Formula & Space group & Method & ⟨d⟩ from the Sn site to its 11 NNs [Å] \\
\hline
Au$_{3}$InSn & P2/m, No. 10 & DFT-PBEsol & 3.089 \\